DFT results

Si(100)-(2×1), with one Cl on each dimer atom, reaction RuO4 → RuO3* + O* (opening one of the surface's Si-Si bonds, with one of its O inserted into a bond of the surface), 1.18 nm² cell
functional: HSE06-D3(BJ)//r²SCAN+rVV10
remark: not checked against measurements; a structure isn't fully relaxed; the product isn't quite the equation's
reaction energy (from the separated reactants to the adsorbed products): -5.32 eV

Ru (0001), bare, reaction Ru(EtCp)2 → C14H17Ru* + H* (by C-H scission; Ru(EtCp)2 = bis(ethylcyclopentadienyl)ruthenium) at a full inhibitor layer of 1,3-diisopropylimidazol-2-ylidene (bound by IiPr → C9H15N2* + ½ H2; 1.9 per nm²), less one molecule per cell,, 1.57 nm² cell, gas at 10 Pa
functional: transition-state theory on r²SCAN+rVV10
remark: not checked against measurements; with estimated vibrations
Arrhenius activation energy of the reaction from the adsorbed state (250 °C): 0.05 eV
log10 of the prefactor of the reaction from the adsorbed state in s⁻¹ (250 °C): 13.1
log10 of the rate constant of the reaction from the adsorbed state in s⁻¹ (250 °C): 12.6
log10 of the reverse rate constant in s⁻¹ (250 °C): 3.8
log10 of the reaction probability per collision (250 °C): 0.0

amorphous HfO2 with 6.7 F per nm², reaction F* + MoO2Cl2 → MoO2FCl2* (bound by one of its O in the place of that F), 1.19 nm² cell
functional: r²SCAN+rVV10
remark: one patch of a glass that a learned potential made; the slab has a lower form
Mo-F distance at the transition state (a bond that the reaction forms): 1.98 Å
O-Hf distance at the transition state (a bond that the reaction forms): 2.09 Å
F-Hf distance at the transition state (a bond that the reaction breaks): 2.55 Å
lower bound on the transition state's imaginary frequency: 88 cm-1

W (110), bare, pentakis(dimethylamido)tantalum adsorbed on a full inhibitor layer of butanethiol (bound by BuSH → C4H9S* + ½ H2; 6.1 per nm²), less one molecule per cell,, 1.48 nm² cell
functional: r²SCAN+rVV10
remark: the reference layer relaxed to a lower form
shortest distance from the molecule's Ta to an inhibitor's H: 3.30 Å
height of the precursor's Ta above the undisturbed layer's top heavy atom: 3.7 Å
net Bader charge of the adsorbed molecule: 0.02 e

a-SiO₂ (4.1 OH/nm²), reaction O-[C3H9Si]* + Ir(MeCp)(chd) → O-Ir(chd)* + [C3H9Si]MeCp (Ir(MeCp)(chd) = (1,3-cyclohexadiene)(methylcyclopentadienyl)iridium) at a full inhibitor layer of (dimethylamino)trimethylsilane (bound by SiMe3(NMe2) + H* → SiC3H9* + C2H7N; 2.8 per nm²), less one molecule per cell,, 1.45 nm² cell
functional: optB88-vdW//r²SCAN+rVV10
remark: not checked against measurements; from a constrained structure, not a true saddle; one patch of a glass that a learned potential made; the slab has a lower form
transition-state energy (relative to the separated reactants): 2.48 eV
activation barrier (from the adsorbed state): 3.41 eV

Cu (100), bare, reaction Ru(EtCp)2 → C14H17Ru* + H* (by C-H scission; Ru(EtCp)2 = bis(ethylcyclopentadienyl)ruthenium) at a full inhibitor layer of aniline (bound by aniline → C6H6N* + ½ H2; 3.9 per nm²), 1.01 nm² cell, gas at 10 Pa
functional: transition-state theory on r²SCAN+rVV10
remark: not checked against measurements; with estimated vibrations
log10 of the reverse rate constant in s⁻¹ (250 °C): 8.4
log10 of the reaction probability per collision (250 °C): -23.2

bare TiN(100), reaction [C6H5N]H* + AlH3(NMe3) → [C6H5N]AlH2(NMe3)* + H2 (AlH3(NMe3) = trihydrido(trimethylamine)aluminium) at a full inhibitor layer of aniline (bound by aniline → C6H6N* + ½ H2; 4.5 per nm²), 1.78 nm² cell
functional: optB88-vdW//r²SCAN+rVV10
remark: not checked against measurements; its electronic state is in doubt
activation barrier (from the adsorbed state): 2.32 eV

Mo (110), bare, reaction CH3O3S* → CH3* + O3S* at a full inhibitor layer of methanesulfonic acid (bound by MeSO3H → CH3SO3* + ½ H2; 5.9 per nm²), 1.54 nm² cell
functional: transition-state theory on rev-vdW-DF2//r²SCAN+rVV10
remark: r2SCAN+rVV10 missed its lab check on layers' densities and losses; from a constrained structure, not a true saddle; its electronic state is in doubt; other bonds change too; the path was followed in a higher electronic state; the saddle may be that of another motion; with estimated vibrations
log10 of the rate constant of the forward reaction in s⁻¹ (250 °C): 0.6